Computed values

Q: What does r²SCAN+rVV10 give for Pu$_3$Br$_3$Cl$_4$ (space group I$\bar{4}$3d, #220)?
A: The states at Fermi level with spin-orbit coupling is 1.25 per eV per atom.